Simulation summary

Sr6SnO8 [Fm-3m] by r²SCAN -> peak center of the strongest Raman line 505 cm-1, area fraction of the most intense Raman line in per cent 67, Raman efficiency of the strongest peak 39 ×10⁻⁹ per cm per sr, combined scattering efficiency of all Raman-active modes 58 ×10⁻⁹ per cm per sr, ⟨ε$_∞$⟩ 3.35
Ag$_2$ZnMnO$_4$ [P2/m, no. 10] by r2SCAN+U and HSE06 -> vibrational frequency with the highest IR intensity 443 cm-1, IR intensity of the most intense mode 1252 km/mol, total infrared absorption intensity 5152 km/mol, highest LO frequency of the IR-active modes 679 cm-1
hexagonal ZnTe [P6$_3$mc, no. 186], hole transport by r2SCAN with spin–orbit coupling -> maximum S²σ/τ at room temperature 4.7 ×10¹⁰ W/(m K² s), maximum S²σ/τ at 600 K 14 ×10¹⁰ W/(m K² s), maximum S²σ/τ at 900 K 25 ×10¹⁰ W/(m K² s)
Ba2SrF6 [Immm] by r²SCAN -> average on-site force constant of Ba 123 N/m, average on-site force constant of Sr 112 N/m, average on-site force constant of F 61 N/m